DFT results

Compound	Space group	Case	Method	Remark	Surface energy γ [J/m2]
IrCaO3	R-3	(0001)-oriented surface, 9.7 Å film	PBEsol+SOC	doubtful: it includes the strain energy of another functional's geometry	0.62